ordered Ga0.8Al0.2As(100) surface in No. 44, 6.0 Å film by HSE06@PBE → ionization energy 5.43 eV
ScGe2SbSe5 in P3m1, sheet, 1 layer by LDA (remark: doubtful) → ionization energy 6.40 eV
PbSnSeTe in R3m, (11-20) surface, 8.9 Å film by HSE06@PBE → ionization energy 4.88 eV
wurtzite InN in P63mc, (10-10) surface, 12.3 Å film by HSE → ionization energy 5.70 eV